## Pd2AuIn2 in P3m1
PBEsol results
ρ(300 K): 10.8 μΩ cm

## BaAuGaSn<sub>2</sub> in I4mm, tetragonal
r2SCAN results
ρ(300 K): 20.0 μΩ cm

## Pt<sub>2</sub>Cu in I4/mmm, tetragonal
r2SCAN results
ρ(300 K): 10.6 μΩ cm

## CaInAl in P-62m, hexagonal
r2SCAN results
ρ(300 K): 38.4 μΩ cm